Within DFT-PBEsol, cubic PbCsI3 (#221) is found to have a CBM effective mass of 0.15 m_0.
rhombohedral Zn3Mg2O5 (#160) (under 4 GPa pressure) was studied in DFT-PBE, where its CBM effective mass equals 0.23 m_0.
A 2D slab of W2SSe3 (uniaxial strain of -0.8% in the sheet plane, transverse to the shortest primitive vector) was studied in GFN1-xTB (tight binding) (remark: doubtful), where its CBM effective mass equals 0.47 m_0.
Within MS2, K4CdP2 (R-3m) (+1.6% uniaxial strain along [11-20], other dimensions held) is found to have a CBM effective mass of 0.29 m_0.
Within DFT (LDA), trigonal Zn2MgS2Se (#156) is found to have a CBM effective mass of 0.16 m_0.
rhombohedral BiCsO2 (#166) was studied in DFT-PBE, where its CBM effective mass equals 0.34 m_0.
Na2CO3 (C2/m) (+1.5% biaxial strain in the (001) plane, other dimensions held) was studied in PBEsol+D3(BJ), where its CBM effective mass equals 0.62 m_0.
trigonal MgSrLi2AsPO8 (#143) was studied in DFT-PBEsol, where its CBM effective mass equals 0.59 m_0.
Within SCAN, rhombohedral SiSn (#160) is found to have a CBM effective mass of 0.14 m_0.
tetragonal NbNaO2S (#123) was studied in DFT-r2SCAN, where its CBM effective mass equals 0.29 m_0.
Within DFT (LDA), ZrSSe (P3m1) is found to have a CBM effective mass of 0.49 m_0.
Within RPBE+U, LaGd3S6 (P3m1) is found to have a CBM effective mass of 0.57 m_0.
Within DFT-PBE, orthorhombic ZrSnGe2O8 (#25) is found to have a CBM effective mass of 0.23 m_0.
trigonal TiSiC2 (#156) was studied in optB88-vdW, where its CBM effective mass equals 0.92 m_0.
Hf3TiO8 (I-42m) was studied in PW91, where its CBM effective mass equals 3.03 m_0.
Within DFT-PBE, hexagonal La2BeSb2Te (#187) (under 3 GPa pressure) is found to have a CBM effective mass of 0.49 m_0.